Calculated properties

Y5N4 [R-3m] was studied in r2SCAN+D3(BJ)-ATM, where its ΔHf equals -1.80 eV per atom.